Calculated properties

Crystal & System & Method & Remark & ¹⁷⁷Hf isotropic hyperfine parameter a_iso [MHz] & ¹⁷⁷Hf dipolar HFC A_dip (A∥ = A_iso + 2A_dip) [MHz] \\
\hline
m-hafnia & interstitial cobalt, charge +3, spin 1, about Ci symmetry, nucleus: Hf with 7 O at 2.03 to 2.24 Å, 3.0 Å from the atom with the most spin, mean of 2 alike & HSE & hardly checked against measurements for such a metal; the isotropic part lacks core polarization & 6.95 & 0.58 \\